* KBaSb in P4/nmm: PBEsol onset of strong absorption (10 per μm) 1.798 eV, reflectance at 589 nm 37.38 %, refractive index at 589 nm 3.714, extinction coefficient at 589 nm 1.225, refractive index at 193 nm 0.822, extinction coefficient at 193 nm 1.123
* KBC in P63/mmc: HSEsol onset of strong absorption (10 per μm) 1.717 eV, reflectance at 589 nm 40.06 %, refractive index at 589 nm 2.945, extinction coefficient at 589 nm 2.022, refractive index at 193 nm 2.026, extinction coefficient at 193 nm 0.976
* BaHgF4 in P4/mmm: r2SCAN+D3(BJ) onset of strong absorption (10 per μm) 4.371 eV, reflectance at 589 nm 6.690 %, refractive index at 589 nm 1.698, extinction coefficient at 589 nm 0.000, refractive index at 193 nm 1.741, extinction coefficient at 193 nm 0.438
* Be2TeO in Cmmm: HSE06 onset of strong absorption (10 per μm) 4.041 eV, reflectance at 589 nm 18.54 %, refractive index at 589 nm 2.496, extinction coefficient at 589 nm 0.183, refractive index at 193 nm 2.731, extinction coefficient at 193 nm 1.788
* LaSeCl in F-43m: DD-r2SCANH (remark: doubtful: the result may have an error that comes from the set-up or the analysis) onset of strong absorption (10 per μm) 5.181 eV, reflectance at 589 nm 14.16 %, refractive index at 589 nm 2.207, refractive index at 193 nm 2.450, extinction coefficient at 193 nm 1.177
* LiIO3 in Pmn21: DSH onset of strong absorption (10 per μm) 5.683 eV, reflectance at 589 nm 9.487 %, refractive index at 589 nm 1.890, extinction coefficient at 589 nm 0.000, refractive index at 193 nm 2.539, extinction coefficient at 193 nm 0.636; vs measured: LiIO3 (hexagonal, P63): refractive index 1.883 (at 633 nm)
* LiMg2NS in P4/mmm: rMGGAC onset of strong absorption (10 per μm) 4.104 eV, reflectance at 589 nm 15.82 %, refractive index at 589 nm 2.321, extinction coefficient at 589 nm 0.000, refractive index at 193 nm 2.819, extinction coefficient at 193 nm 1.523
* Cs2TiF6 in Fm-3m: SCAN onset of strong absorption (10 per μm) 5.751 eV, reflectance at 589 nm 5.081 %, refractive index at 589 nm 1.582, extinction coefficient at 589 nm 0.000, refractive index at 193 nm 0.603, extinction coefficient at 193 nm 0.988
* GaSb2O4Br in P4/mmm: TASK onset of strong absorption (10 per μm) 4.056 eV, reflectance at 589 nm 16.02 %, refractive index at 589 nm 2.335, extinction coefficient at 589 nm 0.000, refractive index at 193 nm 3.044, extinction coefficient at 193 nm 2.100
* KSrSb in P4/nmm: MVS onset of strong absorption (10 per μm) 2.663 eV, reflectance at 589 nm 21.33 %, refractive index at 589 nm 2.716, extinction coefficient at 589 nm 0.020, refractive index at 193 nm 0.847, extinction coefficient at 193 nm 1.293
* Sr2MgSe3 in Immm: WC onset of strong absorption (10 per μm) 3.080 eV, reflectance at 589 nm 23.63 %, refractive index at 589 nm 2.891, extinction coefficient at 589 nm 0.044, refractive index at 193 nm 1.934, extinction coefficient at 193 nm 1.929
* K2OsZnC6N6 in Fm-3m: HSE06 onset of strong absorption (10 per μm) 5.755 eV, reflectance at 589 nm 7.056 %, refractive index at 589 nm 1.723, extinction coefficient at 589 nm 0.000, refractive index at 193 nm 1.742, extinction coefficient at 193 nm 1.272
* 1T-SnSe2 in P-3m1: HLE17 onset of strong absorption (10 per μm) 1.762 eV, reflectance at 589 nm 34.24 %, refractive index at 589 nm 3.615, extinction coefficient at 589 nm 0.832, refractive index at 193 nm 1.672, extinction coefficient at 193 nm 2.617; vs measured: refractive index 2.88 (along c)
* Rb2KIrO6 in Fm-3m: MS0 onset of strong absorption (10 per μm) 1.555 eV, reflectance at 589 nm 58.65 %, refractive index at 589 nm 2.592, extinction coefficient at 589 nm 3.489, refractive index at 193 nm 2.188, extinction coefficient at 193 nm 0.040
* Cs2OsZnC6N6 in Fm-3m: TASK onset of strong absorption (10 per μm) 5.364 eV, reflectance at 589 nm 8.313 %, refractive index at 589 nm 1.810, extinction coefficient at 589 nm 0.000, refractive index at 193 nm 1.967, extinction coefficient at 193 nm 1.263
* CaHfIrAl in F-43m: B3PW91 onset of strong absorption (10 per μm) 2.654 eV, reflectance at 589 nm 42.43 %, refractive index at 589 nm 4.737, extinction coefficient at 589 nm 0.000, refractive index at 193 nm 1.724, extinction coefficient at 193 nm 3.008
* Li2TiTeO6 in Fm-3m: mBJ onset of strong absorption (10 per μm) 4.027 eV, reflectance at 589 nm 11.50 %, refractive index at 589 nm 2.026, extinction coefficient at 589 nm 0.000, refractive index at 193 nm 1.854, extinction coefficient at 193 nm 0.886
* RbNa2OCl in P4/mbm: RS-DDH onset of strong absorption (10 per μm) 5.302 eV, reflectance at 589 nm 5.037 %, refractive index at 589 nm 1.579, extinction coefficient at 589 nm 0.000, refractive index at 193 nm 1.675, extinction coefficient at 193 nm 0.246
* NaGaO2 in R-3m: WC onset of strong absorption (10 per μm) 2.597 eV, reflectance at 589 nm 15.01 %, refractive index at 589 nm 2.227, extinction coefficient at 589 nm 0.261, refractive index at 193 nm 1.922, extinction coefficient at 193 nm 0.525
* RbNa2CuSe2 in I4mm: B3LYP onset of strong absorption (10 per μm) 4.434 eV, reflectance at 589 nm 11.06 %, refractive index at 589 nm 1.997, extinction coefficient at 589 nm 0.000, refractive index at 193 nm 1.903, extinction coefficient at 193 nm 1.447
* BeO in P42/mnm: GW (G0W0 from r2SCAN) onset of strong absorption (10 per μm) 10.72 eV, reflectance at 589 nm 5.316 %, refractive index at 589 nm 1.599, extinction coefficient at 589 nm 0.000, refractive index at 193 nm 1.675, extinction coefficient at 193 nm 0.000; vs measured: BeO (hexagonal, P63mc): refractive index 1.72 (at 589 nm)
* α-NaAlO2: r2SCAN onset of strong absorption (10 per μm) 6.569 eV, reflectance at 589 nm 6.172 %, refractive index at 589 nm 1.661, extinction coefficient at 589 nm 0.000, refractive index at 193 nm 1.919, extinction coefficient at 193 nm 0.133; vs measured: NaAlO2 (Pna21): refractive index 1.566 (at 589 nm)
* CuAlO2 in R-3m: LAK onset of strong absorption (10 per μm) 3.018 eV, reflectance at 589 nm 15.73 %, refractive index at 589 nm 2.309, extinction coefficient at 589 nm 0.101, refractive index at 193 nm 1.896, extinction coefficient at 193 nm 0.691
* Ge6SiO8 in F-43m: LAK onset of strong absorption (10 per μm) 3.785 eV, reflectance at 589 nm 13.40 %, refractive index at 589 nm 2.155, extinction coefficient at 589 nm 0.000, refractive index at 193 nm 2.013, extinction coefficient at 193 nm 1.076